short-circuited metal-ferroelectric-metal capacitor with (001)-oriented Pca21 ZrO2 and WSi2(110) electrodes, 8 cation planes thick, tetragonal WSi2 strained to fit the film, abrupt single-domain model, polarization counted from cubic fluorite
functional: r2SCAN+rVV10
remark: not checked against measurements; the electrode is strained by up to 7.2%
polarization along the film normal for the mid-film structure at zero electric field, with respect to cubic fluorite: 65.3 μC/cm²
displacement field D in the middle of the film: 67.2 μC/cm²
relative change in out-of-plane lattice spacing from bulk to film center at the same in-plane lattice: -0.6 %

shorted metal-ferroelectric-metal structure of Pca2_1 Hf0.5Zr0.5O2(001) with W(110) as top and bottom electrodes, t = 8 cation layers, ordered alloy, εxx = εyy = -1%, bcc W strained to film, monodomain, abrupt interfaces, P = 0 for cubic fluorite
functional: r2SCAN+rVV10
remark: not checked against measurements
polarization along the film normal for the mid-film structure at zero electric field, with respect to cubic fluorite: 60.9 μC/cm²
displacement field D in the middle of the film: 61.5 μC/cm²
relative change in out-of-plane lattice spacing from bulk to film center at the same in-plane lattice: -0.2 %
mean out-of-plane polar cation–anion off-centring in the bulk material: 0.30 Å

short-circuited Pt(001)/PbTiO3(001)/Pt(001) capacitor with a tetragonal P4mm film, 25 cation planes thick, ending in PbO, fcc Pt strained to fit the film, abrupt single-domain model
functional: r2SCAN+rVV10
remark: not checked against measurements
zero-field polarization along the film normal for the mid-film geometry: 89.8 μC/cm²
displacement field D in the middle of the film: 89.4 μC/cm²
relative change in out-of-plane lattice spacing from bulk to film center at the same in-plane lattice: -0.2 %
mean out-of-plane polar cation–anion off-centring in the bulk material: 0.41 Å

a shorted capacitor of tetragonal (P4mm) KNbO3 (001) between TiC(001) electrodes, 16 cation planes thick, ending in NbO2 below and KO above, rock-salt TiC strained to fit the film, abrupt single-domain model, polarized away from the top interface
functional: r2SCAN+rVV10
remark: not checked against measurements; the electrode is strained by up to 8.1%; carriers spilled into the film in r2SCAN+rVV10, so barriers and fields reflect a pinned band edge, not the interface
zero-field polarization along the film normal for the mid-film geometry: 16.6 μC/cm²

short-circuited Pt(001)/BaTiO3(001)/Pt(001) capacitor with a tetragonal P4mm film, monodomain ferroelectric of 17 cation planes with BaO terminations, biaxially strained by -1%, fcc platinum epitaxially strained to it, atomically sharp interfaces
functional: r2SCAN+rVV10
remark: not checked against measurements
zero-field polarization along the film normal for the mid-film geometry: 43.0 μC/cm²
displacement field D in the middle of the film: 43.7 μC/cm²
relative change in out-of-plane lattice spacing from bulk to film center at the same in-plane lattice: 0.5 %
mean out-of-plane polar cation–anion off-centring in the bulk material: 0.17 Å

shorted thin-film capacitor of wurtzite-structured Al0.75Sc0.25N(0001) with Zr-terminated ZrN(111) as top and bottom electrodes, 8-cation-plane alloy slab with ordered zigzag chains of the minor cation, ZrN in the NaCl structure epitaxially strained to the slab, atomically abrupt contacts, no domain walls
functional: r2SCAN+rVV10
remark: not checked against measurements; a band edge is near the Fermi level in r2SCAN+rVV10, so carriers may spill into the film
P⊥ (E = 0, mid-film structure, vs. layered hexagonal): 121.7 μC/cm²
displacement field D in the middle of the film: 125.0 μC/cm²

a shorted capacitor of wurtzite GaN (0001) between N-ended TiN(111) electrodes, 8 cation planes thick, rock-salt TiN strained to fit the film, abrupt single-domain model
functional: r2SCAN+rVV10
remark: not checked against measurements; the electrode is strained by up to 6.6%; an electrode reconstructed
P⊥ (E = 0, mid-film structure, vs. layered hexagonal): 133.5 μC/cm²
relative change in out-of-plane lattice spacing from bulk to film center at the same in-plane lattice: -0.2 %

short-circuited V(001)/BaTiO3(001)/V(001) capacitor with a tetragonal P4mm film, 16 cation planes thick, ending in TiO2 below and BaO above, bcc V strained to fit the film, abrupt single-domain model, polarized away from the top interface, reached by spontaneous reversal from the opposite polarity
functional: r2SCAN+rVV10
remark: not checked against measurements; the electrode is strained by up to 5.9%; carriers spilled into the film in r2SCAN+rVV10, so barriers and fields reflect a pinned band edge, not the interface
zero-field polarization along the film normal for the mid-film geometry: 36.5 μC/cm²
displacement field D in the middle of the film: 37.1 μC/cm²

wurtzite Al0.67Sc0.33N(0001) film sandwiched between two Pt(111) electrodes under short-circuit boundary conditions, 8 cation planes thick, ordered alloy with zigzag chains of the rarer cation, fcc Pt strained to fit the film, abrupt single-domain model, with Mg in place of all the outermost cations at its top interface, polarized away from the top interface
functional: r2SCAN+rVV10
remark: not checked against measurements
P⊥ (E = 0, mid-film structure, vs. layered hexagonal): 105.8 μC/cm²
displacement field D in the middle of the film: 105.6 μC/cm²
relative change in out-of-plane lattice spacing from bulk to film center at the same in-plane lattice: 0.0 %
mean out-of-plane polar cation–anion off-centring in the bulk material: 0.50 Å

wurtzite AlN(0001) film sandwiched between two W(110) electrodes under short-circuit boundary conditions, single-domain slab with 6 cation planes, bcc tungsten strained to fit it, atomically abrupt interfaces
functional: r2SCAN+rVV10
remark: not checked against measurements; the film is so thin that its interfaces distort its middle
P⊥ (E = 0, mid-film structure, vs. layered hexagonal): 138.1 μC/cm²
displacement field D in the middle of the film: 141.1 μC/cm²
relative change in out-of-plane lattice spacing from bulk to film center at the same in-plane lattice: 0.3 %

short-circuited TiN(111)/Pca2_1-Hf0.5Zr0.5O2(001)/TiN(111) heterostructure with each electrode terminated by its Ti plane, 8 cation planes thick, ordered alloy, rock-salt TiN strained to fit the film, abrupt single-domain model, polarization counted from cubic fluorite, with Ti in place of all the outermost cations at its top interface, polarized away from the top interface
functional: r2SCAN+rVV10
remark: not checked against measurements; the film became distorted at an interface
polarization along the film normal for the mid-film structure at zero electric field, with respect to cubic fluorite: 45.1 μC/cm²
displacement field D in the middle of the film: 43.0 μC/cm²
relative change in out-of-plane lattice spacing from bulk to film center at the same in-plane lattice: 0.3 %
mean out-of-plane polar cation–anion off-centring in the bulk material: 0.29 Å

shorted thin-film capacitor of wurtzite-structured Al0.67Sc0.33N(0001) with Al-terminated RhAl(001) as top and bottom electrodes, 8-cation-layer monodomain film, minority cations ordered in zigzag chains, sharp interfaces, CsCl-structure RhAl electrodes strained to the film lattice
functional: r2SCAN+rVV10
remark: not checked against measurements; the electrode is strained by up to 5.3%
P⊥ (E = 0, mid-film structure, vs. layered hexagonal): 112.8 μC/cm²
displacement field D in the middle of the film: 116.0 μC/cm²
relative change in out-of-plane lattice spacing from bulk to film center at the same in-plane lattice: 0.8 %

ferroelectric orthorhombic (Pca2_1) Hf0.5Zr0.5O2(111) sandwiched between short-circuited Ni(111) electrodes, idealized single-domain stack with sharp interfaces, ordered alloy film of 6 cation planes, its in-plane lattice imposed on cubic close-packed Ni, polarization taken as the change from cubic fluorite
functional: r2SCAN+rVV10
remark: not checked against measurements
polarization along the film normal for the mid-film structure at zero electric field, with respect to cubic fluorite: 32.8 μC/cm²
displacement field D in the middle of the film: 33.2 μC/cm²
relative change in out-of-plane lattice spacing from bulk to film center at the same in-plane lattice: 0.0 %
mean out-of-plane polar cation–anion off-centring in the bulk material: 0.17 Å

a shorted capacitor of tetragonal (P4mm) BaTiO3 (001) between RuO2-ended SrRuO3(001) electrodes, 25 cation planes thick, ending in BaO, cubic perovskite SrRuO3 strained to fit the film, abrupt single-domain model
functional: r2SCAN+rVV10
remark: not checked against measurements; a band edge is near the Fermi level in r2SCAN+rVV10, so carriers may spill into the film
zero-field polarization along the film normal for the mid-film geometry: 26.6 μC/cm²

shorted thin-film capacitor of wurtzite-structured Al0.75Y0.25N(0001) with N-terminated TaN(111) as top and bottom electrodes, 8-cation-plane alloy slab with ordered zigzag chains of the minor cation, TaN in the NaCl structure epitaxially strained to the slab, atomically abrupt contacts, no domain walls
functional: r2SCAN+rVV10
remark: not checked against measurements; the electrode is strained by up to 7.8%; an electrode reconstructed
P⊥ (E = 0, mid-film structure, vs. layered hexagonal): 117.3 μC/cm²
displacement field D in the middle of the film: 118.1 μC/cm²
relative change in out-of-plane lattice spacing from bulk to film center at the same in-plane lattice: 0.2 %

a shorted capacitor of wurtzite AlN (0001) between C-ended TaC(111) electrodes, 8 cation planes thick, rock-salt TaC strained to fit the film, abrupt single-domain model
functional: r2SCAN+rVV10
remark: not checked against measurements
P⊥ (E = 0, mid-film structure, vs. layered hexagonal): 139.2 μC/cm²
displacement field D in the middle of the film: 143.2 μC/cm²
relative change in out-of-plane lattice spacing from bulk to film center at the same in-plane lattice: 0.3 %
mean out-of-plane polar cation–anion off-centring in the bulk material: 0.59 Å

shorted thin-film capacitor of wurtzite-structured Al0.67Sc0.33N(0001) with N-terminated TiN(111) as top and bottom electrodes, 8-cation-plane alloy slab with ordered zigzag chains of the minor cation, TiN in the NaCl structure epitaxially strained to the slab, atomically abrupt contacts, no domain walls
functional: r2SCAN+rVV10
remark: not checked against measurements; the electrode is strained by up to 5.6%
P⊥ (E = 0, mid-film structure, vs. layered hexagonal): 106.1 μC/cm²
displacement field D in the middle of the film: 106.2 μC/cm²
relative change in out-of-plane lattice spacing from bulk to film center at the same in-plane lattice: 0.1 %

t-BaTiO3(001) (space group P4mm) between Ru-terminated RuAl(001) electrodes in short circuit, 16 cation planes thick, ending in TiO2 below and BaO above, CsCl-type RuAl strained to fit the film, abrupt single-domain model, polarized away from the top interface
functional: r2SCAN+rVV10
remark: not checked against measurements; the electrode is strained by up to 5.9%; carriers spilled into the film in r2SCAN+rVV10, so barriers and fields reflect a pinned band edge, not the interface
zero-field polarization along the film normal for the mid-film geometry: 33.2 μC/cm²
displacement field D in the middle of the film: 33.3 μC/cm²

short-circuited thin-film capacitor of (001)-oriented P4mm PbTiO3 contacted by the RuO2 planes of two SrRuO3(001) electrodes, 17 cation planes thick, ending in PbO, cubic perovskite SrRuO3 strained to fit the film, abrupt single-domain model, with Sr in place of all the outermost cations at its top interface, polarized toward the top interface
functional: r2SCAN+rVV10
remark: not checked against measurements; carriers spilled into the film in r2SCAN+rVV10, so barriers and fields reflect a pinned band edge, not the interface
zero-field polarization along the film normal for the mid-film geometry: 53.4 μC/cm²
displacement field D in the middle of the film: 50.6 μC/cm²

short-circuited TaN(111)/Pca2_1-Hf0.5Zr0.5O2(001)/TaN(111) heterostructure with each electrode terminated by its Ta plane, thickness: 6 cation planes, alloy: ordered, electrodes: TaN (B1) strained to the film, model: abrupt single-domain, P reference: cubic fluorite
functional: r2SCAN+rVV10
remark: not checked against measurements; the film is so thin that its interfaces distort its middle; an electrode reconstructed
polarization along the film normal for the mid-film structure at zero electric field, with respect to cubic fluorite: 63.1 μC/cm²
displacement field D in the middle of the film: 65.2 μC/cm²
relative change in out-of-plane lattice spacing from bulk to film center at the same in-plane lattice: -0.7 %

short-circuited Cr(001)/BaTiO3(001)/Cr(001) capacitor with a tetragonal P4mm film, 17 cation planes thick, ending in BaO, bcc Cr strained to fit the film, abrupt single-domain model, polarity named as it started
functional: r2SCAN+rVV10
remark: not checked against measurements; the film lost most of its polarization as it relaxed; carriers spilled into the film in r2SCAN+rVV10, so barriers and fields reflect a pinned band edge, not the interface
zero-field polarization along the film normal for the mid-film geometry: 5.7 μC/cm²

short-circuited metal-ferroelectric-metal capacitor with (001)-oriented Pca21 ZrO2 and NiAl(110) electrodes, single-domain film of 8 cation layers, sharp interfaces, NiAl (CsCl structure) strained to the film lattice, P relative to cubic fluorite
functional: r2SCAN+rVV10
remark: not checked against measurements; the electrode is strained by up to 7.8%; an electrode reconstructed
polarization along the film normal for the mid-film structure at zero electric field, with respect to cubic fluorite: 51.8 μC/cm²
displacement field D in the middle of the film: 50.7 μC/cm²
relative change in out-of-plane lattice spacing from bulk to film center at the same in-plane lattice: -0.1 %

short-circuited capacitor of tetragonal P42/nmc HfO2(100) with Ti-terminated TiN(111) electrodes, 8 cation planes thick, clamped to the polar phase's lattice, pseudocubic indices, fourfold axis in the plane along the polar phase's long axis, rock-salt TiN strained to fit the film, abrupt single-domain model
functional: r2SCAN+rVV10
remark: not checked against measurements
polarization along the film normal for the mid-film structure at zero electric field, with respect to cubic fluorite: 0.1 μC/cm²
displacement field D in the middle of the film: 0.0 μC/cm²
relative change in out-of-plane lattice spacing from bulk to film center at the same in-plane lattice: 0.1 %

short-circuited TiC(111)/Pca2_1-Hf0.5Zr0.5O2(001)/TiC(111) heterostructure with each electrode terminated by its Ti plane, thickness: 8 cation planes, alloy: ordered, electrodes: TiC (B1) strained to the film, model: abrupt single-domain, P reference: cubic fluorite
functional: r2SCAN+rVV10
remark: not checked against measurements; the film became distorted at an interface
polarization along the film normal for the mid-film structure at zero electric field, with respect to cubic fluorite: 50.2 μC/cm²
displacement field D in the middle of the film: 49.5 μC/cm²
relative change in out-of-plane lattice spacing from bulk to film center at the same in-plane lattice: 0.2 %
mean out-of-plane polar cation–anion off-centring in the bulk material: 0.29 Å